Computed values

[HSE] TiCoNiGa (space group No. 119), under 4 GPa (remark: without LO-TO splitting): top zone-centre optical mode = 316 1/cm
[r2SCAN+D3(BJ)] Ag2CS3 (space group P21/m): softest optical mode frequency at q = 0 (negative if unstable) = 12.92 1/cm
[PET-OMAD-S (machine-learned potential)] Cd3HgS2Te2 (space group R3m): C44 = 9.97 GPa, isotropic Poisson ratio (VRH) = 0.370, polycrystalline longitudinal elastic wave velocity vl = 3.282 km/s, S-wave velocity of the polycrystalline material = 1.491 km/s, ΘD (elastic) = 162.3 K
[RPA@r2SCAN] eta-Ti3N2: formation enthalpy = -1.51 eV/atom
[PET-OMat-S (machine-learned potential)] LiAu2SbS4 (space group No. 82): formation enthalpy = -0.24 eV/atom
[SG4] Rb2AuF (space group No. 166): computed min. direct gap = 2.538 eV
[r²SCAN] TaNbSi (space group Fmmm): intrinsic resistivity at 300 K = 40.8 μΩ·cm
[GGA-PBEsol] Ti5Ir (space group No. 65): bulk elastic modulus = 152 GPa
[r²SCAN] Hf2GaPb3 (space group No. 115), under 3 GPa: DOS within ~0.2 eV of EF = 0.572 states/eV per atom
[GGA-PBEsol] Li2Ni4As3P (space group No. 38): V/N = 14.4 Å3/atom
[GGA-PBEsol] HfVPtS6 (space group No. 156): computed VBM–CBM gap = 0.00 eV
[GAM] ScCu2Au2Sn (space group No. 44): DOS within ~0.4 eV of EF = 0.606 states/eV per atom
[DFT-LDA] GaAl2BN4 (space group No. 82): hole effective mass (harmonic mean over directions) = 0.627 m0
[GGA-PBEsol] YScCS (space group No. 187): V/N = 16.7 Å3/atom
[GGA-PBEsol] KNbO3 (space group No. 99), -2% [001] uniaxial strain: computed min. direct gap = 2.344 eV
[r2SCAN+D3(BJ)] Sr4Te2BrCl3 (space group No. 8): V/N = 32.5 Å3/atom
[HSE] Na2MgI4 (space group No. 139): computed min. direct gap = 3.430 eV
[r²SCAN] IrSnTe4 (space group No. 12): formation enthalpy = -0.25 eV/atom
[r²SCAN] La4SiSeS2 (space group No. 10): computed VBM–CBM gap = 0.00 eV
[r²SCAN] Ga3B4P7 (space group No. 119), under 1.5 GPa: softest optical mode frequency at q = 0 (negative if unstable) = 85.97 1/cm
[r²SCAN] RbKI2O6 (space group No. 6): electron effective mass m* = 0.49 m0
[r²SCAN] CaCu2SiSe4 (space group No. 121) (remark: without LO-TO splitting): top zone-centre optical mode = 411 1/cm
[r2SCAN+D3(BJ)] Bi4Te3S3 (space group No. 31): ρ_calc = 6.960 g/cc, average nearest-neighbor distance ⟨dNN⟩ = 2.758 angstrom, a-axis length = 4.167 angstrom, b lattice parameter = 13.02 angstrom, cell length c = 11.57 angstrom, average S nearest-neighbor distance = 2.659 angstrom
[r²SCAN] La2Au (space group No. 166), using the La2Rh cell parameters: average nearest-neighbor distance ⟨dNN⟩ = 3.003 angstrom, mean distance between the gold site and the 6 closest atoms = 3.003 angstrom